First-principles data

At the r2SCAN+U level, molybdenum monoxide (P4<sub>2</sub>/mmc) shows a magnetic moment of 0.0 μB per atom.
According to G0W0@r2SCAN, S5 Si2 Sr1 (Fd-3m) (start: r²SCAN) has a minimum direct gap from r²SCAN-based G₀W₀ of 4.59 eV and an offset of the smallest direct gap above the band gap in G0W0 starting from r2SCAN of 0.06 eV.
At the r2SCAN level, Cu3 Ti1 (Pmmn) shows a magnetic moment of 0.0 μB per atom.
At the r2SCAN+U fit to orders, mean field level, Ba2CoMoO6 (Fm-3m) (transition: Néel) shows a T_N^MF (total-energy mapping) of 35 K.
According to r2SCAN, K2LiFeH6 (Fm-3m) has a magnetic moment of 0.0 μB per atom.
According to r2SCAN+rVV10, As1 K1 Mn4 Se3 (C2/m) has a max. atomic moment of 4.06 μB, a magnetization of 0.00 T and a magnetic energy difference ΔE = E<sub>other</sub> − E<sub>FM</sub> (lowest-energy other order) of -427 meV per magnetic atom.
At the r2SCAN+rVV10 level, Sr2MnO4 (I4/mmm) shows a calculated energy gap of 1.2 eV.
According to HSE06, Cs2VF6 (P-3m1) has a calculated energy gap of 3.3 eV.